{"compound": "TiNb2C2", "space_group": "No. 15", "method": "r2SCAN", "states at the Fermi level per eV per atom of its element (Ti 3d)": 0.92, "states at the Fermi level per eV per atom of its element (Nb 4d)": 1.01, "states at the Fermi level per eV per atom of its element (C 2p)": 0.10}
{"compound": "LaNb2O6Cl", "space_group": "No. 62", "method": "r2SCAN", "shear modulus [GPa]": 63.3, "Young's modulus [GPa]": 160, "Poisson ratio": 0.26, "density [g/cm³]": 5.03, "hydrostatic bulk modulus [GPa]": 111, "universal anisotropy index": 1.0}
{"compound": "SrCaZn2In2", "space_group": "No. 164", "method": "r2SCAN", "field gradient Vzz (In) [×10²¹ V/m²]": 15.5, "field gradient's asymmetry (In)": 0.00, "quadrupole coupling size (In) [MHz]": 290, "highest NQR line (In) [MHz]": 48.3}
{"compound": "TaRh2Zn", "space_group": "No. 139", "method": "r2SCAN", "field gradient Vzz (Zn) [×10²¹ V/m²]": -0.58, "field gradient's asymmetry (Zn)": 0.00, "quadrupole coupling size (Zn) [MHz]": 1.72, "highest NQR line (Zn) [MHz]": 0.515}
{"compound": "Na2TbMoO4(PO4)", "space_group": "No. 73", "method": "r2SCAN", "remark": "4f levels left out", "energy above hull [meV/atom]": 23, "density [g/cm³]": 4.07}
{"compound": "Ba2MnTaO6", "space_group": "No. 139", "method": "r2SCAN+U", "electron mass (in the ab plane) [m_e]": 0.36}
{"compound": "EuMo2Ge2N", "space_group": "P4/mmm", "method": "r2SCAN", "mean Bader charge (Eu) [e]": 1.37, "mean Bader charge (Mo) [e]": 0.82, "mean Bader charge (Ge) [e]": -0.75, "mean Bader charge (N) [e]": -1.51}
{"compound": "6H-perovskite Ba3NiIr2O9", "method": "r2SCAN+U", "magnetic moment [μB per atom]": 0.40}
{"compound": "Li4CrO4", "space_group": "Cmcm", "method": "r2SCAN+U", "hole mass (along c) [m_e]": 2.3, "hole mass (along a) [m_e]": 3.8, "hole mass (along b) [m_e]": 13}
{"compound": "Ba2YMg2Bi4", "space_group": "No. 12", "method": "r2SCAN+rVV10", "reflectance (450 nm) [%]": 46, "reflectance (550 nm) [%]": 42, "reflectance (633 nm) [%]": 41, "reflectance (650 nm) [%]": 41}
{"compound": "MnSe2 (manganese diselenide)", "space_group": "No. 64", "method": "HSE06", "computed gap of one spin [eV]": 1.63}
{"compound": "Gd3TaO7", "space_group": "C2221", "method": "r2SCAN", "elastic constant (C11) [GPa]": 170, "elastic constant (C12) [GPa]": 79.1, "elastic constant (C13) [GPa]": 105, "elastic constant (C22) [GPa]": 279, "elastic constant (C23) [GPa]": 113, "elastic constant (C33) [GPa]": 311}